Simulation summary

DFT (LDA) predicts that LaAgMgIn4 (P4/mmm, No. 123) has a V/N of 23.6 Å³/atom.

DFT (r2SCAN) predicts that MoAs2 (C2/m) (+4.5% shear strain between [001] and [010]) has a mean distance to the closest neighbouring atom of 2.534 Å, a d_min(Mo–first shell) of 2.555 Å and a d_max from Mo to its first coordination shell of 3.327 Å.

r2SCAN+D4 predicts that InGa5N6 (P3m1) has a calculated E_g^dir of 1.222 eV.

hybrid DFT (HSE06) gives FePt2Ni (P4/mmm, No. 123) a density of states within about 0.2 eV of the Fermi energy of 0.246 states/eV per atom, a spin polarization near the Fermi level of -36.53 % and a maximum local spin moment of 3.751 μ_B.